Ga7PAs6 (R3m), point defect P_As[0] (site 4 of 6), 42-atom cell by B3LYP -> theoretical max. energy gap near E_F 1.688 eV, theoretical HOMO-LUMO gap 1.688 eV